AlEt3 adsorbed on bare Mo(110), molecular adsorption, coverage 0.89 nm⁻² by r2SCAN+rVV10 (remark: at best metastable, as a reacted form is lower in r2SCAN+rVV10) → deformation energy of the surface 0.21 eV, deformation energy of the adsorbate 0.62 eV, interaction energy of the deformed adsorbate and surface -3.43 eV, nonlocal dispersion term of the adsorption energy -0.81 eV